Q: What does r2SCAN+rVV10 with HSE06 band edges give for a tetragonal BaWO<sub>4</sub>(101)/monoclinic TaON(100) junction?
A: The band offset VBM(film) − VBM(substrate) is -0.886 eV and the band offset CBM(film) − CBM(substrate) is 2.25 eV.

Q: What does r2SCAN+rVV10 with HSE06 band edges give for a cubic SrZrO<sub>3</sub>(100)/cubic Si(100) junction?
A: The band offset VBM(film) − VBM(substrate) is -3.81 eV and the band offset CBM(film) − CBM(substrate) is -0.0735 eV.

Q: What does r2SCAN+rVV10 with HSE06 band edges give for a cubic ZnS(110)/orthorhombic Sc<sub>2</sub>S<sub>3</sub>(001) junction?
A: The band offset VBM(film) − VBM(substrate) is -0.157 eV and the band offset CBM(film) − CBM(substrate) is 1.31 eV.

Q: What does r2SCAN+rVV10 with HSE06 band edges give for a tetragonal ZnGa<sub>2</sub>Se<sub>4</sub>(100)/cubic Si(100) junction?
A: The band offset VBM(film) − VBM(substrate) is -0.568 eV and the band offset CBM(film) − CBM(substrate) is 0.745 eV.

Task: estimate the r2SCAN+rVV10 with HSE06 band edges result for a cubic ZnS(100)/monoclinic BiVO<sub>4</sub>(010) junction.
Answer: band offset VBM(film) − VBM(substrate) 2.14 eV and band offset CBM(film) − CBM(substrate) 2.41 eV

Q: What does r2SCAN+rVV10 with HSE06 band edges give for a hexagonal BeO(11-20)/cubic RbBr(110) junction?
A: The band offset VBM(film) − VBM(substrate) is -1.45 eV and the band offset CBM(film) − CBM(substrate) is 2.78 eV.

Task: estimate the r2SCAN+rVV10 with HSE06 band edges result for R3m MoS2(0001) on F-43m SiC(111)B.
Answer: band offset VBM(film) − VBM(substrate) 0.0764 eV and band offset CBM(film) − CBM(substrate) -0.737 eV

Q: What does r2SCAN+rVV10 with HSE06 band edges give for a SiC(110) [F-43m]/γ-Sr<sub>2</sub>GeSe<sub>4</sub>(010) junction, coincidence cell 2?
A: The band offset VBM(film) − VBM(substrate) is -0.327 eV and the band offset CBM(film) − CBM(substrate) is -0.736 eV.

Q: What does r2SCAN+rVV10 with HSE06 band edges give for a sulvanite-type Cu<sub>3</sub>TaTe<sub>4</sub>(100)/orthorhombic Sr<sub>3</sub>Sn<sub>2</sub>O<sub>7</sub>(100) junction?
A: The band offset VBM(film) − VBM(substrate) is 1.46 eV and the band offset CBM(film) − CBM(substrate) is -1.03 eV.

Task: estimate the r2SCAN+rVV10 with HSE06 band edges result for a rhombohedral MgPSe<sub>3</sub>(0001)/hexagonal WSe<sub>2</sub>(0001) junction.
Answer: band offset VBM(film) − VBM(substrate) -1.60 eV and band offset CBM(film) − CBM(substrate) -0.0115 eV

Task: estimate the r2SCAN+rVV10 with HSE06 band edges result for P-3m1 SnS2(0001) on Pnma SrV2O6(100).
Answer: band offset VBM(film) − VBM(substrate) 2.86 eV and band offset CBM(film) − CBM(substrate) 0.933 eV

Q: What does r2SCAN+rVV10 with HSE06 band edges give for I-42m Zr3GeO8(001) on Fm-3m BaSe(100), fit 2?
A: The band offset VBM(film) − VBM(substrate) is -2.98 eV and the band offset CBM(film) − CBM(substrate) is 0.0682 eV.

Q: What does r2SCAN+rVV10 with HSE06 band edges give for F-43m GaP(110) on P21/m HfSe3(001)?
A: The band offset VBM(film) − VBM(substrate) is 0.576 eV and the band offset CBM(film) − CBM(substrate) is 1.96 eV.

Task: estimate the r2SCAN+rVV10 with HSE06 band edges result for a monoclinic Cu<sub>2</sub>GeS<sub>3</sub>(010)/cubic BaZrO<sub>3</sub>(110) junction.
Answer: band offset VBM(film) − VBM(substrate) 3.11 eV and band offset CBM(film) − CBM(substrate) -0.340 eV

Q: What does r2SCAN+rVV10 with HSE06 band edges give for a tetragonal Cu<sub>2</sub>S(101)/cubic SrTiO<sub>3</sub>(100) junction?
A: The band offset VBM(film) − VBM(substrate) is 1.00 eV and the band offset CBM(film) − CBM(substrate) is -1.02 eV.

Task: estimate the r2SCAN+rVV10 with HSE06 band edges result for an orthorhombic CaTiO<sub>3</sub>(001)/perovskite GdScO<sub>3</sub>(100) junction (remark: 4f levels left out).
Answer: band offset VBM(film) − VBM(substrate) -0.226 eV and band offset CBM(film) − CBM(substrate) -2.58 eV

Task: estimate the r2SCAN+rVV10 with HSE06 band edges result for a tetragonal Sr<sub>2</sub>ZnN<sub>2</sub>(110)/rhombohedral Al<sub>2</sub>O<sub>3</sub>(01-12) junction.
Answer: band offset VBM(film) − VBM(substrate) 2.28 eV and band offset CBM(film) − CBM(substrate) -4.30 eV

Q: What does r2SCAN+rVV10 with HSE06 band edges give for a TiO<sub>2</sub>(110) [P4<sub>2</sub>/mnm]/cubic BAs(111)B junction?
A: The band offset VBM(film) − VBM(substrate) is -2.87 eV and the band offset CBM(film) − CBM(substrate) is -1.25 eV.

Task: estimate the r2SCAN+rVV10 with HSE06 band edges result for I4/mcm RbN3(112) on P63/mmc MoSe2(0001).
Answer: band offset VBM(film) − VBM(substrate) -0.651 eV and band offset CBM(film) − CBM(substrate) 3.51 eV

Task: estimate the r2SCAN+rVV10 with HSE06 band edges result for a rhombohedral RbHoSe<sub>2</sub>(0001)/tetragonal HfO<sub>2</sub>(001) junction, coincidence cell 2 (remark: 4f levels left out).
Answer: band offset VBM(film) − VBM(substrate) 5.47 eV and band offset CBM(film) − CBM(substrate) 1.73 eV

Task: estimate the r2SCAN+rVV10 with HSE06 band edges result for a trigonal La<sub>2</sub>O<sub>2</sub>Se(0001)/cubic GaAs(111)A junction, coincidence cell 2.
Answer: band offset VBM(film) − VBM(substrate) -1.84 eV and band offset CBM(film) − CBM(substrate) 0.116 eV

Q: What does r2SCAN+rVV10 with HSE06 band edges give for a cubic AlAs(110)/orthorhombic PbZrO<sub>3</sub>(001) junction?
A: The band offset VBM(film) − VBM(substrate) is 2.40 eV and the band offset CBM(film) − CBM(substrate) is 0.850 eV.

Q: What does r2SCAN+rVV10 with HSE06 band edges give for C2/m As2Te3(100) on Amm2 BaTiO3(100)?
A: The band offset VBM(film) − VBM(substrate) is 2.10 eV and the band offset CBM(film) − CBM(substrate) is -0.747 eV.

Q: What does r2SCAN+rVV10 with HSE06 band edges give for a cubic CsHgF<sub>3</sub>(100)/cubic Ge(100) junction?
A: The band offset VBM(film) − VBM(substrate) is -2.54 eV and the band offset CBM(film) − CBM(substrate) is -0.880 eV.

Task: estimate the r2SCAN+rVV10 with HSE06 band edges result for an antifluorite Mg<sub>2</sub>Si(110)/cubic Na<sub>2</sub>S(110) junction, coincidence cell 3.
Answer: band offset VBM(film) − VBM(substrate) 3.15 eV and band offset CBM(film) − CBM(substrate) 0.0979 eV

Task: estimate the r2SCAN+rVV10 with HSE06 band edges result for F-43m CdTe(111)A on R-3c Al2O3(0001), fit 3.
Answer: band offset VBM(film) − VBM(substrate) 2.11 eV and band offset CBM(film) − CBM(substrate) -4.79 eV

Task: estimate the r2SCAN+rVV10 with HSE06 band edges result for a rhombohedral KPrS<sub>2</sub>(10-11)/cubic Si(110) junction, coincidence cell 3 (remark: 4f levels left out).
Answer: band offset VBM(film) − VBM(substrate) -1.95 eV and band offset CBM(film) − CBM(substrate) 0.00707 eV

Q: What does r2SCAN+rVV10 with HSE06 band edges give for a cubic SrCl<sub>2</sub>(111)/rhombohedral Al<sub>2</sub>O<sub>3</sub>(0001) junction?
A: The band offset VBM(film) − VBM(substrate) is -1.19 eV and the band offset CBM(film) − CBM(substrate) is -2.74 eV.

Task: estimate the r2SCAN+rVV10 with HSE06 band edges result for a β-PbF<sub>2</sub>(110)/tetragonal AgGaS<sub>2</sub>(101) junction.
Answer: band offset VBM(film) − VBM(substrate) -2.32 eV and band offset CBM(film) − CBM(substrate) 0.842 eV

Q: What does r2SCAN+rVV10 with HSE06 band edges give for a SiC(110) [F-43m]/cubic ScN(100) junction?
A: The band offset VBM(film) − VBM(substrate) is -0.817 eV and the band offset CBM(film) − CBM(substrate) is 0.483 eV.

Task: estimate the r2SCAN+rVV10 with HSE06 band edges result for Fm-3m K2Pt(111) on P-4m2 CdZnTe2(100) [zincblende (110)], fit 2.
Answer: band offset VBM(film) − VBM(substrate) 0.920 eV and band offset CBM(film) − CBM(substrate) 1.22 eV

Task: estimate the r2SCAN+rVV10 with HSE06 band edges result for P42/mnm MgF2(110) on Fm-3m LiBr(110).
Answer: band offset VBM(film) − VBM(substrate) -3.43 eV and band offset CBM(film) − CBM(substrate) 0.0674 eV